Simulation summary

gaseous GeMe(CF3), name: methyl(trifluoromethyl)germanium
functional: CCSD(T)//ωB97X-D3(BJ)
remark: not checked against measurements
vertical ionisation energy (VIE): 9.53 eV
IP_ad: 9.00 eV
vertical electron affinity (VEA): 1.28 eV
adiabatic EA: 1.42 eV
anion VDE: 1.52 eV

I2 on unpassivated, bare Cu(111), coverage 1.14 per nm², reacted: split into 2 × I (on Cu), 1 I-I bond opened
functional: RPBE
remark: the same calculation in r2SCAN+rVV10 missed its lab check
energy of reactive adsorption from the gas phase, negative for exothermic adsorption: -2.64 eV

bare Co(0001), ordered monolayer of the sulfonic acid C8H18O3S (R-SO3H → RSO3* + ½ H2, R = octyl), 3.81 molecules per nm², 1 per cell
functional: optB88-vdW on rev-vdW-DF2 geometries
remark: not checked against measurements
grafting energy per molecule from the vapour onto the ungrafted surface (favourable when negative): -2.23 eV

gas-phase dissociative ionization e⁻ + GeCl(OEt) → GeCl + OEt⁺ (rearranged) + 2 e⁻
functional: r2SCAN-D4//ωB97X-D3(BJ)
remark: not checked against measurements
thermochemical reaction threshold ΔE(0 K): 10.19 eV

the aqueous cleavage of the Si-O bond of SiF3-OSiF3 (a cluster model of SiO2) by HF, 3 further explicit waters, etchant at 1 mol/L, an alternative to the lowest path found, associative path
functional: LC-ωPBE-D3(BJ)/SMD//B3LYP-D4
remark: this method missed its lab check; rough, as a constrained structure stands in for a saddle
maximum Gibbs energy rise from the reactants or any minimum to a later transition state at 25 °C: 32.0 kJ mol⁻¹

corundum (Al2O3), Ge–vacancy defect pair (GeAl–VAl), charge -1, spin 1/2, about C1 symmetry, nucleus: Al with 6 O at 1.83 to 1.96 Å, 1.87 Å from the atom with the most spin
functional: hybrid DFT (HSE06)
remark: the isotropic part lacks core polarization
aluminum-27 A-tensor principal value closest to zero: -21.9 MHz
aluminum-27 A-tensor principal value ranked second by magnitude: -25.2 MHz
largest-magnitude principal value of the ²⁷Al hyperfine tensor: -26.1 MHz

EtCOOH adsorbed on bare Ir(111), non-dissociative adsorption, θ = 0.98 nm⁻²
functional: r2SCAN+rVV10
sum of the net atomic Bader charges over the adsorbate: 0.04 e
work function shift upon adsorption: -1.15 eV

amorphous SiO2 with 4.1 OH per nm², reaction [C2H3O2]* + Ti(NMe2)4 → NMe2* + [C2H3O2]Ti(NMe2)3 (Ti(NMe2)4 = tetrakis(dimethylamido)titanium) at a full inhibitor layer of acetic acid (bound by AcOH + OH* → C2H3O2* + H2O; 3.4 per nm²), less one molecule per cell,, 1.45 nm² cell, gas at 10 Pa
functional: transition-state theory on optB88-vdW//r2SCAN+rVV10
remark: not checked against measurements; an unconfirmed saddle; one patch of a glass that a learned potential made; the slab has a lower form; with estimated vibrations
log10 of the surface reaction rate constant relative to the adsorbed state, k in s⁻¹, T = 250 °C: 0.9

SiClF* → SiCl* + F* on the Si-terminated C54-TiSi2(111) surface
functional: rev-vdW-DF2
remark: this method missed its lab check
Ea from the adsorbed reactant: 0.85 eV

a-HfO2 (6.7 OH/nm²), reaction [C4H4N]* + HfCl4 → Cl* + [C4H4N]HfCl3 at a full inhibitor layer of pyrrole (bound by pyrrole + OH* → C4H4N* + H2O; 3.3 per nm²), less one molecule per cell,, 10 Pa gas pressure, 1.19 nm² cell
functional: transition-state theory on optB88-vdW//r2SCAN+rVV10
remark: not checked against measurements; from a constrained structure, not a true saddle; one patch of a glass that a learned potential made; the products lie above the transition state; with estimated vibrations
Arrhenius activation energy at 250 °C, relative to the adsorbed state: 1.33 eV
log10 of the surface reaction rate constant relative to the adsorbed state, k in s⁻¹, T = 250 °C: 0.3
log10 of the reaction probability at 250 °C: 0.0

CH2CNH adsorbed on the Si-terminated NiSi2(111) surface
functional: detailed balance with unit sticking on r2SCAN+rVV10//rev-vdW-DF2
remark: the same calculation in rev-vdW-DF2 missed its lab check on binding energies
log10 of the desorption rate constant in s⁻¹ at 200 °C: -4.6
log10 of the desorption rate constant in s⁻¹ at 300 °C: -0.6
log10 of the desorption rate constant in s⁻¹ at 400 °C: 2.3

InGaZnO4 quenched into the amorphous state at 270 K ps⁻¹, Zn atom (neighbours O at 1.98, 2.07, 2.12 and 2.17 Å; H at 1.73 Å; nearest metal Zn at 2.78 Å; 1.73 Å from the defect) at interstitial H (charge -1; as H on metal; nearest metals Zn at 1.7 Å, In at 1.9 Å, Zn at 2.6 Å, Ga at 2.8 Å and Ga at 3.0 Å)
functional: DFT (r2SCAN)
remark: not checked against measurements; a learned potential made the glass; usually not the lowest form at this charge; without the cell's charged background, about 0.2 eV higher per unit of positive charge; with the core hole its sign may differ
initial-state Zn 1s binding energy relative to the average for zinc in the defect-free film: 0.43 eV
initial-state ΔBE(Zn 1s) vs. the same atom without the defect: 0.02 eV

gaseous MoI4⁺, doublet, cation of: molybdenum tetraiodide
functional: ωB97X-D3(BJ)
Mo–I interatomic distance (central atom to ligand): 2.472 Å
smallest I–Mo–I bond angle: 108 deg
maximum I–Mo–I valence angle: 110 deg

CHC(C)O adsorbed on the Rh (211) facet
functional: optB88-vdW//rev-vdW-DF2
remark: the same calculation in rev-vdW-DF2 missed its lab check
formation energy (gas-phase references: CH4, H2O, H2): 3.48 eV

Si replacing Ni at the (011) twin boundary in NiSi with the MnP structure, interface area per antisite atom A = 0.66 nm²
functional: RPBE
remark: not checked against measurements
segregation energy at the free surface minus that at the interface per antisite atom (both negative if bound), for the most stable site on either fracture surface: -1.15 eV

the gas-phase dissociative electron attachment e⁻ + FeCpCl → FeCp⁻ + Cl
functional: ωB97M-V//ωB97X-D3(BJ)
remark: not checked against measurements
thermochemical reaction threshold ΔE(0 K): 4.04 eV

isolated Mo adatom on a pseudomorphic Pd monolayer on Ru(0001)
functional: r2SCAN+rVV10
remark: functionals disagree on its spin; the added element's arrangement is assumed
nearest-neighbor Pd distance at the lowest-energy site: 2.59 Å
adsorption height at the most stable site, measured from the clean surface's topmost atom: 2.05 Å
Bader charge at the lowest-energy site: 0.63 e
size of the adatom's Hirshfeld spin moment at its lowest-energy binding site: 3.78 μ_B
hcp-hollow energy minus fcc-hollow energy: -0.012 eV

cubic PSn, r2SCAN-optimized geometry
functional: LAK + Boltzmann transport with a constant mean free path
remark: the same calculation in r2SCAN missed its lab check
normal Hall coefficient at 295 K (low field, negative for n-type conduction): -2.42 ×10⁻¹⁰ m³/C

the gas-phase dissociation GeCl(OH)2 → GeCl(OH) + OH
functional: CCSD(T)//ωB97X-D3(BJ)
remark: not checked against measurements
BDE at 0 K: 2.10 eV

H2* on tetragonal MoSi2(110) (Mo/Si termination)
functional: detailed balance with unit sticking on rev-vdW-DF2
remark: this method missed its lab check on binding energies
log10 of the desorption rate constant in s⁻¹ at 200 °C: 8.6
log10 of the desorption rate constant in s⁻¹ at 300 °C: 9.6
log10 of the desorption rate constant in s⁻¹ at 400 °C: 10.3

SiHOH* → OH* + SiH* step on ruthenium/silicon-terminated CsCl-type RuSi(110)
functional: optB88-vdW//rev-vdW-DF2
remark: not checked against measurements
energy of reaction with all species adsorbed separately: 0.65 eV

RhSi [Pnma], H bound to the Rh vacancy, H with 1 Rh and 1 Si neighbors, including Rh vacancy formation, chemical potentials from gaseous H2 for H and the pure element for Rh
functional: DFT (r2SCAN)
remark: not checked against measurements
E_sol (no ZPE): 3.10 eV
zero-point-corrected energy of solution ΔE_sol: 3.16 eV

CF3⁻ + CHF2 channel of dissociative attachment to C2HF5 in the gas phase, parent molecule: pentafluoroethane
functional: r2SCAN-D4//ωB97X-D3(BJ)
remark: not checked against measurements
thermochemical reaction threshold ΔE(0 K): 2.21 eV

gas-phase ion-pair dissociation e⁻ + GeCl(OH) → Ge(OH)⁺ + Cl⁻ + e⁻
functional: r2SCAN-D4//ωB97X-D3(BJ)
remark: not checked against measurements
thermochemical reaction threshold ΔE(0 K): 7.73 eV